The etch step (*AsH)(*Br)2GaBr → the surface without it + GaBr3(g) (GaBr3 leaving; once the site has reacted with 3 HBr) on In$_{0.5}$Ga$_{0.5}$As (110) surface, no adsorbates (1.46 nm² surface cell) was studied in rev-vdW-DF2//r2SCAN+rVV10 (remark: not checked against measurements; the alloy is an ordered stand-in), where its reaction energy including product desorption equals 1.42 eV. cleavage of AlH$_2$F* into AlHF* + H* on a D0₂₃ ZrAl$_3$(110) slab terminated by Al was studied in r2SCAN+rVV10//rev-vdW-DF2 (remark: this method puts whole depositions too far uphill), where its reaction energy with each species adsorbed separately equals 0.16 eV. SiHOCH(CH$_3$)$_2$(ads) → SiOCH(CH$_3$)$_2$(ads) + H(ads) on C54-TiSi$_2$(131) (Si/Ti termination, a < b < c) was studied in optB88-vdW//rev-vdW-DF2 (remark: not checked against measurements), where its reaction energy with each species adsorbed separately equals 0.00 eV. Within RPBE//rev-vdW-DF2, tmeda* dissociating to CH$_3$N(CH$_3$)CH$_2$CHN(CH$_3$)CH$_3$* + H* on CoSi$_2$(110) (Co/Si-terminated) (tmeda: tetramethylethylenediamine) (remark: not checked against measurements) is found to have a reaction energy with each species adsorbed separately of 0.00 eV. Within r2SCAN+rVV10//rev-vdW-DF2, CHCHCHC* → CCHCHC* + H* on Rh(100) (remark: not checked against measurements) is found to have a reaction energy with each species adsorbed separately of -0.52 eV. adsorbed AlClI$_3$ → adsorbed AlClI$_2$ + adsorbed I on θ-CuAl$_2$(101) with Al/Cu termination was studied in RPBE//rev-vdW-DF2 (remark: this method puts whole depositions too far uphill), where its reaction energy with each species adsorbed separately equals -0.83 eV. Within optB88-vdW//rev-vdW-DF2, the splitting of Ni(CO)$_4$* into Ni(CO)$_3$* and CO* on the silicon-terminated (111) face of NiSi$_2$ already carrying 15.6 adsorbed nickel atoms per square nanometer (surface cell area 1.15 nm²) (remark: this method puts whole depositions too far uphill; an adsorbed state may be short-lived; it may split as it lands) is found to have a reaction energy with each species adsorbed separately of -2.62 eV. The reaction BCl* → B* + Cl* (decomposition of an adsorbed fragment; the group's Cl moves to a surface Ge atom that is bonded to its site) bridging neighbouring atoms of two dimers in one row (Ge and Ge) on otherwise unpassivated Ge(001)-(2×1) (2.56 nm² surface cell) was studied in RPBE//r2SCAN+rVV10 (remark: not checked against measurements; the reference surface relaxed to a lower form; the surface rearranged as it relaxed), where its reaction energy ΔE equals 0.49 eV.